Computed values

InPd<sub>2</sub>Sb (001) (No. 14), 6.1 Å film / DFT-PBEsol / surface energy 1.18 J/m²
cesium uranate (100) (No. 139), 6.6 Å film / hybrid DFT (HSE06) / surface energy 0.44 J/m²